Q: What does DFT (r2SCAN) give for Bi$_{3}$Cd$_{5}$O$_{12}$ in R$\bar{3}$, No. 148?
A: The net spin moment is 0.00 Bohr magnetons per atom.

Task: estimate the DFT-PBEsol result for SrRh2Ga2 in Fddd.
Answer: net spin moment 0.00 Bohr magnetons per atom